Simulation summary

We ran r2SCAN on Pca2₁ HfO2 with Y on 6.25% and V on 6.25% of the cation sites (unstressed, one Hf28Y2V2O64 special quasi-random structure, single-domain, long axis labelled 1, positive 3 along the polarization relative to the fluorite parent phase) (remark: not checked against measurements) and found that its elastic modulus C11 is 243 GPa, its elastic modulus C22 is 359 GPa, its elastic modulus C33 is 377 GPa, its elastic modulus C23 is 118 GPa, its elastic modulus C13 is 69 GPa and its elastic modulus C12 is 86 GPa.

We ran PBEsol ΔSCF on r2SCAN+rVV10 geometries on an O atom (bonded to P, and to Cu of the surface) of intact adsorbed PO(OMe)3 on Cu(111) (clean surface) (coverage = 1.14/nm2) (remark: its lab check passed, but had no case like this) and found that its O 1s core-level binding energy relative to EF (calibrated against one experimental peak) is 531.93 eV.

When an O atom (bonded to 1 In and 3 Zn; 3.14 Å from the defect) at interstitial H (charge -1; as a hydroxyl; nearest metals Zn at 2.5 Å, Zn at 2.6 Å, Zn at 2.7 Å, Zn at 2.7 Å and Zn at 2.8 Å) in amorphous indium zinc oxide with an atomic In:Zn ratio of 1:3 is calculated with LAK on r2SCAN geometries (remark: such values missed their lab check; a learned potential made the glass; it may ionize in a larger cell; metals trap two of the electrons, and in HSE06 such forms are almost never as stable as charge +1; includes a lasting rearrangement of the glass), the NQCC C_Q for ¹⁷O is 2.07 MHz.

We ran HSE06 on V_As near the In0.5Ga0.5As/InP(001) interface, with the In0.5Ga0.5As pseudomorphic (d_int = 6.6 Å in In0.5Ga0.5As (interface #1), 1NN shell: 2 Ga, 2 In) (remark: one site in one model; one charge is only metastable; the defect moves or rebonds away from this site; not converged with the cell's size; this method missed its lab check) and found that its defect transition level (-1/-3) above EV of In0.5Ga0.5As is 1.07 eV, its thermodynamic transition level (-1/-3), energy below the conduction band edge of In0.5Ga0.5As is -0.55 eV, its defect transition level (-1/-3) above EV of InP is 1.53 eV, its thermodynamic transition level (-1/-3), energy below the conduction band edge of InP is -0.21 eV, its defect transition level (-2/-3) above EV of In0.5Ga0.5As is 0.97 eV and its thermodynamic transition level (-2/-3), energy below the conduction band edge of In0.5Ga0.5As is -0.46 eV.

We ran PBE0-D3(BJ)/SMD//B3LYP-D4 on the aqueous cleavage of the Si-N bond of SiF3-N(SiH3)2 (a cluster model of silicon nitride) by OH⁻ (4 further explicit waters, etchant at 1 mol/L, associative path) (remark: this method missed its lab check; a structure keeps a stray imaginary mode) and found that its Gibbs free energy of the first intermediate (adduct) relative to the separated reactants at 25 °C is -2.5 kJ/mol.

When NF3 on Si0.5Ge0.5(100) whose Si–Ge dimers carry OH on Si and H on Ge, alternating sides along the row (molecularly adsorbed at 0.82 per nm²) is calculated with r2SCAN+rVV10 (remark: one random arrangement of the alloy; at best metastable, as a reacted form is lower in r2SCAN+rVV10), the surface deformation energy is 0.01 eV, the adsorbate distortion energy is 0.01 eV, the interaction energy of the strained adsorbate and surface in the distortion/interaction analysis is -0.27 eV, the dispersion component of the adsorption energy from the nonlocal correlation functional is -0.15 eV, the zero-point vibrational energy difference upon adsorption is 0.02 eV and the ω_max of the adsorbate (harmonic) is 1035 1/cm.

When a neutral Pb atom on Si's site in H-covered Si(001)-2×1, strained by −1.5% in its plane (2.29 nm² cell) is calculated with HSE06-D3(BJ)//r2SCAN+rVV10 (remark: r2SCAN+rVV10 missed its lab check), the ΔE_seg (L9 → L1, surface layer), <0 favourable is -0.12 eV, the E(layer 2) − E(layer 9) is -0.20 eV, the segregation energy from the ninth to the third atomic layer (between the dimer rows), negative if favourable is -0.27 eV, the third-layer segregation energy under a dimer row, referenced to the ninth layer, negative if favourable is 0.09 eV, the segregation energy from layer 9 to layer 4 (between dimer rows), negative if favorable is -0.24 eV and the ΔE_seg (L9 → L4, sub-dimer-row site), <0 favourable is 0.20 eV.

When MgZnO2, Pmc2₁ phase, with 6.25% of Mg replaced by Al (1.3 × 10^21 cm^-3) (periodically doped ordered alloy, neutral impurities, r2SCAN cell parameters from before doping, excluding SOC) is calculated with LAK on r2SCAN geometries (remark: not checked against measurements), the free electrons per dopant is 1.

We ran PBEsol ΔSCF on r2SCAN geometries on Ge on Ga's site next to Sc on Ga's site in wurtzite GaN (P63mc) (charge +1, atom: N with 1 Ge at 1.86 Å, 2 Ga at 1.97 to 1.98 Å and 1 Sc at 2.10 Å, 1.9 Å from the defect) (remark: such values missed their lab check) and found that its N 1s binding energy shift with respect to the pristine bulk is 0.52 eV.

We ran rev-vdW-DF2 on r2SCAN+rVV10 geometries on the reaction Si-O + NH3 → Si-NH2 + H-O of one molecule with one Si-O bond in low-density a-SiO2 (single site chosen for a low-energy TS and product: bond length 1.63 Å, Si under attack bound to 4 O, departing O bound to 2 Si with a bond angle of 160°) (remark: not checked against measurements; the glass is a bond-switching model) and found that its insertion energy of the intact molecule from the gas phase to a site beside the bond in the empty glass is -0.82 eV.

We ran r2SCAN+rVV10 on a free-standing (010) slab of polar orthorhombic (Pca21) Hf0.5Zr0.5O2 with 6 cation layers (polar axis c, Hf and Zr in alternate planes, 2×1 cell, bare, doped with 1 Sr for Hf and 1 O vacancy per 53 Å² cell, dopants in the second cation layer) (remark: not checked against measurements) and found that its dopant-induced mean bond-vector change of cation layer 1 (layers counted from the face near the dopants) is 0.63 Å, its dopant-induced mean bond-vector change of cation layer 2 (layers counted from the face near the dopants) is 0.79 Å, its dopant-induced mean bond-vector change of cation layer 3 (layers counted from the face near the dopants) is 0.47 Å, its dopant-induced mean bond-vector change of cation layer 4 (layers counted from the face near the dopants) is 0.22 Å, its dopant-induced mean bond-vector change of cation layer 5 (layers counted from the face near the dopants) is 0.07 Å and its dopant-induced mean bond-vector change of cation layer 6 (layers counted from the face near the dopants) is 0.03 Å.

We ran r2SCAN on polar orthorhombic ZrO2 (space group 29) with a cation-site Ce fraction of 12.5% ((111) epitaxial film, biaxial strain of +2%, alloy modelled by one Zr28Ce4O64 SQS, spatially uniform switching via a tetragonal structure) (remark: not checked against measurements) and found that its ΔE(reversed − initial), same dopant site occupancy is -2.0 meV per formula unit and its spontaneous polarization Ps (half the switched charge along c) is 39.2 μC/cm².